Simulation summary

Q: What does r2SCAN, for the best-conducting or the mean polarisation give for La₃BiTe₂ (Cmmm) (remark: above a zero of ε1 at 1.33 eV that is too damped to count)?
A: The lowest plasmon energy ħω_p (highest-conductivity or averaged polarization) is 10.40 eV.

Task: estimate the r2SCAN, for the best-conducting or the mean polarisation result for MoGeSi (P4/nmm) (remark: above a zero of ε1 at 0.53 eV that is too damped to count).
Answer: lowest plasmon energy ħω_p (highest-conductivity or averaged polarization) 20.86 eV

Q: What does r2SCAN+rVV10, for the best-conducting or the mean polarisation give for Hg₅Pb (Pmmn)?
A: The lowest plasmon energy ħω_p (highest-conductivity or averaged polarization) is 9.36 eV.

Task: estimate the PBEsol, for the best-conducting or the mean polarisation result for Y₂BiO₂ (I4/mmm) (wavelength: 633, thickness: 10).
Answer: lowest plasmon energy ħω_p (highest-conductivity or averaged polarization) 2.10 eV

Q: What does r2SCAN, for the best-conducting or the mean polarisation give for MgZr4N5 (C2/m)?
A: The lowest plasmon energy ħω_p (highest-conductivity or averaged polarization) is 2.57 eV.

Q: What does r2SCAN+D4, for the best-conducting or the mean polarisation give for Sc₄Ir₃ (R3̄m) (remark: above a zero of ε1 at 0.77 eV that is too damped to count)?
A: The lowest plasmon energy ħω_p (highest-conductivity or averaged polarization) is 12.10 eV.

Q: What does r2SCAN, for the best-conducting or the mean polarisation give for Sc4SbTe3 (I4/mmm) (remark: above a zero of ε1 at 1.47 eV that is too damped to count)?
A: The lowest plasmon energy ħω_p (highest-conductivity or averaged polarization) is 16.56 eV.

Task: estimate the r2SCAN+rVV10, for the best-conducting or the mean polarisation result for Sn4Se4I (I4/m).
Answer: lowest plasmon energy ħω_p (highest-conductivity or averaged polarization) 1.17 eV

Task: estimate the r2SCAN, for the best-conducting or the mean polarisation result for MgHf2N3 (Pnma).
Answer: lowest plasmon energy ħω_p (highest-conductivity or averaged polarization) 2.38 eV

Task: estimate the r2SCAN, for the best-conducting or the mean polarisation result for Hf₅Ge₃N (P6₃/mcm) (remark: above a zero of ε1 at 1.39 eV that is too damped to count).
Answer: lowest plasmon energy ħω_p (highest-conductivity or averaged polarization) 18.77 eV

Q: What does r2SCAN, for the best-conducting or the mean polarisation give for PbLa₃O₂ (I4/mmm) (remark: above a zero of ε1 at 0.95 eV that is too damped to count)?
A: The lowest plasmon energy ħω_p (highest-conductivity or averaged polarization) is 12.96 eV.

Task: estimate the r2SCAN, for the best-conducting or the mean polarisation result for V2Mn3Ga (P-3m1) (remark: above a zero of ε1 at 0.88 eV that is too damped to count).
Answer: lowest plasmon energy ħω_p (highest-conductivity or averaged polarization) 15.88 eV

Q: What does r2SCAN, for the best-conducting or the mean polarisation give for FeCo2B (Pnma) (remark: above a zero of ε1 at 0.92 eV that is too damped to count)?
A: The lowest plasmon energy ħω_p (highest-conductivity or averaged polarization) is 22.25 eV.

Q: What does r2SCAN, for the best-conducting or the mean polarisation give for Mg₉Ag₁₁In₄ (Cmmm)?
A: The lowest plasmon energy ħω_p (highest-conductivity or averaged polarization) is 9.02 eV.

Q: What does r2SCAN, for the best-conducting or the mean polarisation give for Fe8Al (I4/mmm) (remark: above a zero of ε1 at 3.19 eV that is too damped to count)?
A: The lowest plasmon energy ħω_p (highest-conductivity or averaged polarization) is 16.39 eV.

Q: What does r2SCAN, for the best-conducting or the mean polarisation give for Ca₃NiSn₃ (C2/m) (wavelength: 633, thickness: 10) (remark: above a zero of ε1 at 1.33 eV that is too damped to count)?
A: The lowest plasmon energy ħω_p (highest-conductivity or averaged polarization) is 13.24 eV.